r²SCAN on HSE06 geometries gives a defect pair of a substitutional Al atom and a substitutional S atom in diamond-cubic germanium (Fd3̄m) (at the measured lattice, charge 0, spin 1/2, about C3v symmetry, nucleus: Al with 1 S at 2.41 Å and 3 Ge at 2.46 Å, part of the defect, 3.95 Å from the atom with the most spin) (remark: the cell is far too small for this state; sensitive to the k-mesh) a ²⁷Al quadrupolar coupling constant of 12.2 MHz and a Voronoi spin population of the atom of 0.013 electrons.